First-principles data

[transition-state theory on r²SCAN+rVV10] amorphous HfO2 with 6.7 OH per nm², reaction O-H* + Hf(OtBu)4 → O-Hf(OtBu)3* + tBuOH (Hf(OtBu)4 = tetrakis(tert-butoxo)hafnium), 2.39 nm² cell, gas at 10 Pa (remark: this method missed its lab check on sticking probabilities; one patch of a glass that a learned potential made): Ea(from adsorbed state, 250 °C) in the Arrhenius rate law = 0.32 eV, log10 of the prefactor of the reaction from the adsorbed state in s⁻¹ at 250 °C = 13.3, log10 of the surface reaction rate constant relative to the adsorbed state, k in s⁻¹, T = 250 °C = 10.3, log10 of the reaction probability per surface collision at 250 °C = 0.0
[r²SCAN+rVV10] wurtzite AlN with La on 16.7% of the cation sites, with the dopants filling adjacent basal planes in turn, stress-free, Al40La8N48 cell, single domain (remark: not checked against measurements): second-order elastic constant C11 = 285 GPa, second-order elastic constant C12 = 120 GPa, second-order elastic constant C13 = 104 GPa, second-order elastic constant C33 = 282 GPa, second-order elastic constant C44 = 16 GPa
[r²SCAN + harmonic transition-state theory] dangling bond of Si3≡Si• type near the Si(001)/Si2N2O interface, 1.0 Å into the Si from interface 2, total charge 0, reaction: Si-H → bare Si + H in a nearby bond (remark: one path at one site in one model; only H's modes are counted; no tunnelling; the same calculation in HSE06 missed its lab check): factor by which the forward reaction is faster with hydrogen than with deuterium at 125 °C = 2.0, factor by which the forward reaction is faster with hydrogen than with deuterium at 400 °C = 1.7, KIE (kH/kD) of the reverse reaction at 125 °C = 1.8, KIE (kH/kD) of the reverse reaction at 400 °C = 1.6
[LDA] zinc blende ZnO doped with Ti on 2.08% of cation sites, charge-compensated by cation vacancies on 2.08% of cation sites, fully relaxed Zn46TiO48 supercell, one special quasi-random structure (remark: not checked against measurements): ΔE relative to wurtzite = 14.9 meV per formula unit
[optB88-vdW//rev-vdW-DF2] reaction CH* → C* + H* on Si-terminated C49-TiSi2(021) (axes a < c < b) (remark: the same calculation in rev-vdW-DF2 missed its lab check): ETS − EIS, with the adsorbed reactant as initial state = 1.51 eV
[rev-vdW-DF2] adlayer of dmap on Cu(111), 1.41 nm² cell, dmap: 1-dimethylamino-2-propoxide: electron work function at a surface coverage of 2.8 nm⁻² = 3.26 eV, mean Bader charge per adsorbate at 2.8 per nm² = -0.58 e, electron work function at a surface coverage of 4.3 nm⁻² = 3.48 eV, mean Bader charge per adsorbate at 4.3 per nm² = -0.58 e, electron work function at a surface coverage of 5.0 nm⁻² = 3.56 eV, mean Bader charge per adsorbate at 5.0 per nm² = -0.58 e
[rev-vdW-DF2] adsorbate layer of CH on Mo5Si3(110) with Si termination, A = 1.01 nm² (remark: the surface itself rearranges): electron work function at a surface coverage of 13.9 nm⁻² = 3.88 eV, mean Bader charge per adsorbate at 13.9 per nm² = -1.51 e, electron work function at a surface coverage of 14.9 nm⁻² = 3.84 eV, mean Bader charge per adsorbate at 14.9 per nm² = -1.52 e
[CCSD(T)//ωB97X-D3(BJ)] the gas-phase dissociation B(NH2) → B + NH2 (remark: not checked against measurements): BDE at 0 K = 5.50 eV
[r²SCAN+rVV10] MgCl2 bulk phase [R-3m], etch reaction MgCl2(s) + 2 pyridine(g) → MgCl2(py)2(g) (py = pyridine): total reaction energy per atom removed = -0.03 eV
[r²SCAN+rVV10] one Ca atom on free-standing monolayer h-BN with a single N vacancy, at the transition state for passing through: sheet distortion energy (E_dist) = 7.23 eV
[r²SCAN] amorphous indium-zinc oxide (5:1 In:Zn), In atom (bonded to 4 O and 1 H; to 5 O without the defect; 1.99 Å from the defect) at an O vacancy holding one H (charge -1; as H on metal; the missing O was bonded to 3 In; nearest metals In at 1.9 Å, In at 2.0 Å, In at 2.4 Å, In at 2.7 Å and Zn at 4.0 Å) (remark: not checked against measurements; a learned potential made the glass; the structure isn't a minimum in HSE06; it may ionize in a larger cell; metals trap two of the electrons, and in HSE06 such forms are almost never as stable as charge +1; without the cell's charged background, about 0.2 eV higher per unit of positive charge; with the core hole its sign may differ): initial-state indium 1s core-electron binding energy minus its mean value in the film without defects = 0.40 eV, ΔEB(In 1s, initial state) with respect to the same site in the defect-free cell = 0.34 eV
[r²SCAN] asymmetric 53° grain boundary (12 -10 -2 3)/(-4 -6 10 13) in hcp Ru (remark: not checked against measurements): grain-boundary energy γGB = 2.04 J/m^2
[r²SCAN+rVV10] polar orthorhombic (Pca21) ZrO2 with La on 3.12% of the cation sites and Cl on 1.56% of the anion sites, stress-free, one quasi-random Zr31LaO63Cl cell: effective coordination number (ECN) of Cl = 3.1, average length of bonds to Cl = 2.502 angstrom
[ωB97M-V/SMD//B3LYP-D4 with 12 explicit outer waters plus a DLPNO-CCSD(T) correction found without them] displacement of H2O from [Au(NH3)3(H2O)]³⁺ by NH3 to form [Au(NH3)4]³⁺ in aqueous solution (remark: the same calculation in ωB97M-V/SMD missed its lab check; the method's mean absolute error on like measurements is 2.3 log units): log K for binding at 25 °C = 10.7
[LAK on r²SCAN geometries] amorphous indium-zinc oxide (1:3 In:Zn), O atom (bonded to 1 In and 3 Zn at 1.95 to 2.25 Å), defect-free, melt-quenched sample 3 (remark: such values missed their lab check; a learned potential made the glass): C_Q (e²qQ/h) of ¹⁷O = -1.14 MHz
[harmonic transition-state theory on optB88-vdW//rev-vdW-DF2] Me-amd* + HCOOH* → HMe-amd* + HCOO* on the Rh(111) surface, HMe-amd: N,N'-dimethylacetamidine, Me-amd: N,N'-dimethylacetamidinate (remark: the same calculation in rev-vdW-DF2 missed its lab check on barriers): lg(kf/s⁻¹) at 200 °C, site-normalised, unit coverages = 9.9, lg(kf/s⁻¹) at 300 °C, site-normalised, unit coverages = 10.2, lg(kf/s⁻¹) at 400 °C, site-normalised, unit coverages = 10.5, log10 of the reverse rate constant in s⁻¹ at 300 °C, per site at unit coverages = 8.2
[rev-vdW-DF2//r²SCAN+rVV10] bare WC(0001), ending in W, reaction MoOCl4 → MoOCl3* + Cl*, supercell area of 0.88 nm² (remark: not checked against measurements): reaction energy from the separated reactants to the adsorbed products = -5.96 eV
[scalar-relativistic r²SCAN] an isolated pair of neutral Ca and Pd atoms, lowest electronic state found, relative to the separate atoms (remark: not checked against measurements): interaction energy at a separation of 0.6 Å = 928.7 eV, interaction energy at a separation of 0.7 Å = 536.8 eV, interaction energy at a separation of 0.8 Å = 310.2 eV, interaction energy at a separation of 0.9 Å = 185.0 eV, interaction energy at a separation of 1 Å = 113.7 eV, interaction energy at a separation of 1.1 Å = 70.88 eV
[LAK + Landauer transport] (22-41)[1-100] symmetric tilt grain boundary of hcp Zr (remark: the same calculation in r2SCAN missed its lab check; may depend on the cell's size): area-specific resistance = 2.48 fΩ m², average electron reflection coefficient = 54.3 %, conductance per area from the Landauer formula = 0.2188 ×10¹⁵ S/m²
[DD-r²SCAN] monoclinic ZrO2 [P21/c], Cl on O's site next to F on O's site, in its lowest form at each charge (remark: not checked against measurements): lowest principal value of the force dipole tensor at defect charge q = 0 (positive when it dilates the crystal) = 3.1 eV, P2 (q = 0), elastic dipole tensor eigenvalue with P1 ≤ P2 ≤ P3 (positive for expansion) = 8.5 eV, P1 in the 0 charge state (elastic dipole principal values ordered P1 ≥ P2 ≥ P3, positive for dilatation of the crystal) = 18.4 eV
[a mean-field microkinetic model on RPBE//rev-vdW-DF2 (worse than guessing on published processes)] thermal ALD of WSi2 on Si-terminated tetragonal WSi2(112) from WF6, then SiCl4, then H2, doses: 10 Pa for 2 s then 100 Pa for 10 s then 100 Pa for 10 s, with 5 s purges (remark: this model missed its lab check; some by-products' volatility is assumed; saturation is unsure, as dense layers rebuild the surface; no growth of WSi2; that may be false, as this functional puts deposition too far uphill): net growth per cycle of silicon at a deposition temperature of 400 °C = 0.00 atoms/nm², net growth per cycle of tungsten at a deposition temperature of 400 °C = 0.00 atoms/nm²
[r²SCAN ΔSCF] a-InGaZnO4, Ga atom (neighbours O at 1.81, 1.83 and 1.86 Å; H at 1.63 Å; nearest metal Zn at 2.69 Å; 1.63 Å from the defect) at an O vacancy holding one H (charge +1; as H on metal; the missing O was bonded to 1 In, 1 Ga and 1 Zn; nearest metals Zn at 2.0 Å, Ga at 2.0 Å, In at 2.5 Å, Ga at 2.7 Å and Ga at 3.1 Å) (remark: not checked against measurements; a learned potential made the glass; without the cell's charged background, about 0.2 eV higher per unit of positive charge): Ga 2p core-level binding energy shift relative to the Ga average in the defect-free film = 0.10 eV
[r²SCAN+rVV10] amorphous organosilicate dielectric (SiCOH) with a CH2 bridge fraction of 0.25 (model composition Si32C16O48H32), one He atom, bottleneck ring of one model cell (8 Si, 2 C, 6 O), center-to-nearest-atom distance 2.17 Å in the undisturbed glass, minimum contact distance 2.20 Å (He···H) (remark: not checked against measurements; the glass is a bond-switching model): overall permeation barrier along the optimal minimum-energy path (MEP) through the glass, referenced to the isolated gas species = 0.20 eV, ETS − E_min for diffusion (TS: highest point of the easiest path through the glass, min: lowest-energy site) = 0.23 eV, zero-point contribution to the permeation barrier = 0.04 eV
[rev-vdW-DF2//r²SCAN+rVV10] a-SiO2 surface, OH coverage 4.1 nm⁻², reaction O-H* + Si(nPr)(OMe)3 → O-Si(nPr)(OMe)2* + MeOH (first ligand exchange), surface supercell of 1.45 nm² (remark: not checked against measurements; one patch of a glass that a learned potential made): energy of adsorption before reaction, with negative values for bound states = -1.36 eV, ΔE_rxn from the separated reactants to the separated products = -0.86 eV, energy of the adsorbed products relative to the separated reactants, before desorption = -1.32 eV, desorption energy E_des (gaseous product) = 0.46 eV
[vdW-DF2] CO/CoSi2(111) adsorption system, bare substrate with Si-Co-Si trilayer termination, molecularly adsorbed at 0.91 per nm²: shortest adsorbate–surface C–Co distance = 1.79 angstrom
[DD-r²SCAN] w-AlN, Zn replacing Al, energetically preferred configuration in each charge state (remark: not checked against measurements): (0/1+) donor level above the valence band = 0.56 eV, pressure dependence of the (+1/0) level above EV, d(ET − EV)/dP = -4 meV/GPa, d[EC − ε(+1/0)]/dP = 48 meV/GPa
[optB86b-vdW on r²SCAN geometries] cubic TiN [Fm-3m, no. 225], Si replacing Ti, rich limits from the elemental reference phases or the onset of spontaneous vacancy formation, neglecting secondary compound phases (remark: not checked against measurements): heat of solution of bulk silicon at the Ti-rich limit = 2.74 eV, heat of solution of bulk silicon at the N-rich limit = 0.22 eV
[r²SCAN+rVV10] β-Ga2O3(-201) slab in vacuum (6 cation layers, bulk space group C2/m), orientation referred to a 12.2 Å × 3.0 Å × 5.8 Å cell, 2×1 periodic cell, after adsorption of 4 HF per 45 Å² on each face (remark: not checked against measurements): average bond length of surface F bonded to 1 cation = 1.90 angstrom, average Bader charge q(F) at surface sites with 1 nearest-neighbour cation = -0.77 e, ⟨M–F⟩ bond length of 2-coordinated surface F atoms = 1.96 angstrom, average net atomic charge (Bader) of surface fluorine with 2 cation neighbors = -0.76 e, ⟨M–F⟩ bond length of 3-coordinated surface F atoms = 2.07 angstrom, average net atomic charge (Bader) of surface fluorine with 3 cation neighbors = -0.79 e
[r²SCAN+rVV10] gaseous aminotrimethylsilane (SiMe3(NH2)), Si atom (bonded to N and 3 C), free gas-phase molecule: Si-N bond distance = 1.73 angstrom, minimum Si–C bond length = 1.87 angstrom, length of the longest silicon–carbon bond = 1.88 angstrom
[transition-state theory on rev-vdW-DF2//r²SCAN+rVV10] Cu2O(100) with 5.6 bridging OH per nm² (a model of copper's native oxide), reaction [C4H9S]* + Ru(tmm)(CO)3 → [C4H9S]Ru(tmm)(CO)2* + CO (Ru(tmm)(CO)3 = tricarbonyl(trimethylenemethane)ruthenium) at a full inhibitor layer of butanethiol (bound by BuSH + OH* → C4H9S* + H2O; 5.6 per nm²), 1.43 nm² cell, gas at 10 Pa (remark: not checked against measurements; from a constrained structure, not a true saddle; with estimated vibrations): Ea(from adsorbed state, 250 °C) in the Arrhenius rate law = 6.47 eV, log10 of the surface reaction rate constant relative to the adsorbed state, k in s⁻¹, T = 250 °C = -49.4, log10 of the reaction probability per surface collision at 250 °C = -65.0
[r²SCAN+rVV10 with PBEsol's Born charges and ε∞] rutile TiO2 with 2 Al for Ti and 1 O vacancy in 8 formula units, lowest arrangement found, (110) film at 0% biaxial strain, space group Cm, the ideal rutile cell's axes a ≤ b, single domain at 0 K and fixed strain (remark: this method missed its lab check; undoped rutile TiO2 comes out much too soft): average static permittivity ⟨εs⟩ = 42.0, static out-of-plane permittivity = 30.7, zero-frequency relative permittivity along a = 29.4, zero-frequency dielectric constant for E ∥ b = 29.4, static dielectric constant along c = 67.2
[HSE06 on r²SCAN geometries] Ru interstitial in hydrogenated amorphous silicon nitride (a-SiN:H, 20 at.% H), in charge state 0, mean value across supercells (remark: not checked against measurements; the glass is a bond-switching model; a lower path may be missing; an electronic state is unsure): activation barrier for moving 10 Å from the ground-state site = 3.12 eV